Calculated properties

Crystal, Symmetry, System, Theory, ¹⁷O HFC principal value A_ii (lowest in magnitude) [MHz], Principal component of A(¹⁷O) with the second-largest magnitude [MHz], Oxygen-17 hyperfine interaction tensor eigenvalue farthest from zero [MHz], Core spin-polarisation contribution to A_iso(¹⁷O) [MHz]
monoclinic hafnium oxide, "P2₁/c, no. 14", "H–Nb defect pair (Hᵢ–Nb_Hf), charge -1, spin 1/2, about C1 symmetry, nucleus: O with 3 Hf at 2.14 to 2.19 Å, 1 Nb at 2.25 Å and 1 H at 2.26 Å, 2.25 Å from the atom with the most spin", HSE06, -1.78, 3.46, 5.88, 0.05